First-principles data

Compound & Space group & Method & Remark & Calculated energy band gap [eV] & lab value \\
\hline
W$_{3}$Te$_{2}$Se$_{4}$ & Cm & HSE06 hybrid DFT & - & 1.27 & - \\
Cd$_{3}$S$_{3}$HCl & Pmn2$_{1}$ & HSE06 hybrid DFT & - & 2.88 & - \\
TlIn3Ge4O14 & R-3m & HSE06 hybrid DFT & - & 2.48 & - \\
Rh$_{16}$B$_{16}$SO$_{47}$ & P1 & B3LYP & - & 2.50 & - \\
GeSbBr & P$\bar{3}$m1 & r²SCAN+D4 & - & 0.71 & - \\
tantalum pentoxide & P2/m & HSE06 hybrid DFT & - & 3.78 & Ta2O5 (phase not stated): band gap = 3.9 eV \\
Nd8V7SiO32 & Pmm2 & r2SCAN meta-GGA & 4f levels left out & 0.20 & - \\
Os$_{3}$Nd$_{2}$SrSi$_{9}$ & Cm & r2SCAN meta-GGA & 4f levels left out & 0.00 & - \\